Calculated properties

Formula, Symmetry, System, Functional, Remark, Result
GeS2Se2Sr2, "Ama2, No. 40", "(100) surface plane, outermost layer half a plane of Sr, subsurface Se", r2SCAN+rVV10, -, "Sr surface-atom displacement along the outward normal, referenced to the slab center -0.38 angstrom"
Y2MgSe4, Fd-3m, "Mg on Y's site, in the growth that favours it most", r2SCAN+rVV10 with HSE06 band edges, further charges may be stable, formation energy ΔEf with the Fermi level at the center of the bandgap 0.67 eV
ZnSe, -, "As migration by the interstitial mechanism, zinc-blende, charge +1", RPA+ on r2SCAN's orbitals, this method missed its lab check, migration energy barrier for 3D percolation 0.72 eV
tetragonal BaNi2As2, I4/mmm, -, r2SCAN meta-GGA, -, mean atomic volume 20.1 Å³/atom